First-principles data

(336̄5) twin grain boundary in WC-structure TaN / r2SCAN (remark: not checked against measurements; a lower structure may exist) / W_sep referenced to bulk-cut surfaces after relaxation 3.51 J/m²
Σ61 (954)[-111] symmetric tilt grain boundary in bcc Mo / r2SCAN (remark: not checked against measurements) / W_sep referenced to bulk-cut surfaces after relaxation 4.90 J/m² / energy per unit area to cleave the defect-free crystal along the boundary planes 6.41 J/m²
Σ99 (771)[1-10] symmetric tilt grain boundary in rock-salt MgO / r2SCAN (remark: not checked against measurements; a lower structure may exist; may depend on the cell's size) / W_sep referenced to bulk-cut surfaces after relaxation 3.95 J/m²